## ordered LaPtSb0.5P0.5 (#156), neutral vacant antimony site, 24-atom supercell, referenced to the pure elements
hybrid DFT (HSE06) results
remark: doubtful: it includes the strain energy of another functional's geometry
E_f: 2.81 eV